First-principles data

At the r2SCAN+rVV10 level, a (001) slab of OsLiP (P4/nmm) shows a γ_surf of 0.63 J/m².